Simulation summary

Formula	Case	Functional	Remark	Result
TiN(111) + 1 ML O (next-layer N sites) + 1/3 ML H (on O)	reaction C5H13O2Si* + H2O → C5H14O3Si + H* at a full inhibitor layer of trimethoxy(propyl)silane (bound by Si(nPr)(OMe)3 + H* → SiC5H13O2* + CH4O; 1.8 per nm²), 1.62 nm² cell	rev-vdW-DF2//r²SCAN+rVV10	r2SCAN+rVV10 missed its lab check on layers' densities and losses; other bonds change too	transition-state energy relative to the adsorbed state 2.51 eV; TS energy relative to separated reactants 1.86 eV; final-state energy with products adsorbed, relative to reactants at infinite separation -0.11 eV; ΔEr for non-interacting reactants going to non-interacting products 1.16 eV; gaseous product desorption energy 1.27 eV
chlorinated monoclinic HfO2(-111), with 2.3 terminal Cl and 6.9 bridging Cl per nm²	reaction Cl* + Hf(NEtMe)4 → NEtMe* + HfCl(NEtMe)3 (Hf(NEtMe)4 = tetrakis(ethylmethylamido)hafnium), 1.31 nm² cell	optB88-vdW//r²SCAN+rVV10	r2SCAN+rVV10 missed its lab check on barriers; includes the strain of a crowded layer	transition-state energy relative to the adsorbed state 1.45 eV; TS energy relative to separated reactants 0.40 eV